{"formula": "BaAuBi", "sg": "P63/mmc", "case": "on the lattice of BaAgBi", "xc": "MACE-MPA-0 (machine-learned potential)", "bulk modulus [GPa]": 34}
{"formula": "TaNb3As2P2", "sg": "Cm", "xc": "PET-OMat-S (machine-learned potential)", "bulk modulus [GPa]": 176}
{"formula": "Ta2Nb5P7", "sg": "C2/m", "xc": "MACE-MPA-0 (machine-learned potential)", "bulk modulus [GPa]": 140}
{"formula": "Cu2SeP", "sg": "R-3m", "xc": "MACE-MPA-0 (machine-learned potential)", "bulk modulus [GPa]": 89}
{"formula": "Hf2CoCu", "sg": "P4/mmm", "xc": "SevenNet-0 (machine-learned potential)", "bulk modulus [GPa]": 140}
{"formula": "Sc2GaN3", "sg": "P4/mmm", "case": "on the lattice of Sc2AlN3", "xc": "PET-MAD-S 1.6 (machine-learned potential)", "bulk modulus [GPa]": 240}
{"formula": "Ga3P2Sb", "sg": "P3m1", "case": "at the lattice parameters of Ga3As2Sb", "xc": "SevenNet-0 (machine-learned potential)", "bulk modulus [GPa]": 27}
{"formula": "CoCu", "sg": "Pmmn", "xc": "PBEsol", "bulk modulus [GPa]": 193}
{"formula": "ReSTe", "sg": "F-43m", "xc": "r2SCAN", "bulk modulus [GPa]": 80}
{"formula": "Cd2SSe", "sg": "P-4m2", "xc": "RPBE", "bulk modulus [GPa]": 49}
{"formula": "Os3NiSb3As5", "sg": "Pm", "xc": "PET-OMat-S (machine-learned potential)", "bulk modulus [GPa]": 130}
{"formula": "Ag3Al", "sg": "Fm-3m", "xc": "MACE-MPA-0 (machine-learned potential)", "bulk modulus [GPa]": 98}